{"compound": "RbPrCdS3", "space_group": "P63mc, hexagonal", "system": "carriers: electrons", "method": "full matrix elements in PBEsol, on HSE06's bands", "electron mobility calculated with full electron–phonon matrix elements [cm2/V·s]": 99}
{"compound": "CuCdZnAlTe4", "space_group": "I-4, tetragonal", "system": "carriers: electrons", "method": "full matrix elements in PBEsol, on HSE06's bands", "electron mobility calculated with full electron–phonon matrix elements [cm2/V·s]": 1300}